First-principles data

formula  symmetry  method  result
tetragonal CrGd2N2H2  I4/mmm  r²SCAN  magnetic moment per atom 0.0 μB per atom
Ba8Bi4OF2  I4/mmm  r2SCAN+rVV10  shear modulus μ 21.7 GPa; E-modulus 54.6 GPa; Poisson's coefficient ν 0.26; crystal density 6.30 g/cm^3; bulk modulus B 37.6 GPa; universal anisotropy 0.29
hexagonal In3Cu2IrMg3  P-62m  r²SCAN  calculated Eg (with SOC) 0.00 eV
rhombohedral ZnAuAgSr  R3m  r²SCAN  ρλ figure of merit along the worst transport axis 27.5 ×10⁻¹⁶ Ω m²
tetragonal AgK4Br6  P4/mnc  r2SCAN+rVV10  distance between the nearest silver and bromine atoms 2.60 Å; distance between the nearest potassium and bromine atoms 3.23 Å
trigonal AuIrCa6  P-31c  r²SCAN  unscreened Drude plasma energy 2.13 eV; lowest bulk plasmon energy 10.23 eV; −ε1/ε2 at 633 nm 0.91; solar energy absorption of an opaque layer 37 %; T_vis of a 10 nm film 50 %; hyperbolic window width 0.00 eV
V3(PO4)4  P21/c  r2SCAN+U  compression modulus 53 GPa
TiW5  Cmmm  r²SCAN  CIE L* 79; CIELAB a* (+ red, − green) 1; CIELAB yellow-blue coordinate b* 3; chroma C* 3
Y4PdSn3  Pmm2  r²SCAN  ⟨q_Bader⟩(Y) 1.59 e; ⟨q_Bader⟩(Pd) -1.79 e; ⟨q_Bader⟩(Sn) -1.52 e
orthorhombic Zn8AuCu2  Imm2  r²SCAN  E_form -0.1 eV per atom
monoclinic Ca2SiO4 (dicalcium silicate)  C2  r²SCAN  ⟨q_Bader⟩(Ca) 1.61 e; ⟨q_Bader⟩(Si) 3.30 e; ⟨q_Bader⟩(O) -1.63 e
Sc3HfRu4  R-3m  r²SCAN  total DOS at the Fermi energy calculated with SOC 0.64 per eV per atom; binding energy per atom relative to free atoms (SOC included) 5.97 eV per atom
BiCdS2Br  C2/m  GW (G0W0 from r2SCAN)  calculated minimum direct band gap 2.72 eV; quasiparticle renormalization factor Z at the VBM 0.76; renormalisation factor Z at the conduction-band minimum 0.80; calculated Eg (with SOC) 2.30 eV; calculated minimum direct band gap with spin-orbit coupling 2.30 eV
monoclinic Ir2MnCa2  C2/c  r²SCAN  Vzz at the Ca nucleus 3.55 ×10²¹ V/m²; Ca-site field-gradient asymmetry parameter 0.74; unsigned quadrupole coupling constant (QCC) of Ca 3.50 MHz; highest pure quadrupole resonance frequency of calcium 0.706 MHz; Vzz at the Mn nucleus -6.33 ×10²¹ V/m²; Mn-site field-gradient asymmetry parameter 0.42
trigonal NpCaRbCl6  P-31c  r2SCAN+rVV10 shifted to the HSE06 gap  direct absorption edge (α = 1 μm⁻¹) 5.09 eV; calculated absorption onset energy minus bandgap 1.26 eV; direct absorption edge (α = 10 μm⁻¹) 5.23 eV; direct optical absorption coefficient α at λ = 589 nm 0.00 per μm; theoretical maximum power conversion efficiency of a 0.5 μm thick solar cell from direct absorption 0.0 %
cubic SnAuTi6  Pm-3  r²SCAN  logarithmic derivative of the magnetic moment with respect to volume 8.23; bulk modulus B 129 GPa